Computed values

Calculations on Ta(NMe2)5 adsorbed on a free monolayer of MoS2, with one top S in 16 missing (molecularly adsorbed at 0.72 per nm²) with r2SCAN+rVV10 (remark: the gap nearly closes, so it's sensitive to the cell and method) yield a net Bader charge on the adsorbate of 0.09 e and a vacuum level shift on adsorption of -0.58 eV.
With r2SCAN+rVV10, we obtain for the etch step (*N)3SiF + HF(g) + H2O(g) → (*N)2SiF2 + *NH + H2O(g) (HF breaking the Si-N back bond, with H2O as the proton's relay) on Si3N4 (amorphous, surface F: 4.3 nm⁻², surface NH: 4.3 nm⁻²) (attack on the 1.77 Å bond of the Si with pre-reaction bonds to F (1.58 Å) and N (1.73, 1.77, 1.80 Å), in a cell of 1.16 nm²) (remark: this method missed its lab check on barriers; its edge-sharing tetrahedra may be unusually reactive; one patch of a glass that a learned potential made; one site of one small amorphous model; the surface is metastable, as it has a lower form) an activation barrier (from the adsorbed state) of 1.17 eV, a transition-state energy (relative to the separated reactants) of -0.06 eV and a reverse barrier (from the adsorbed products) of 1.29 eV.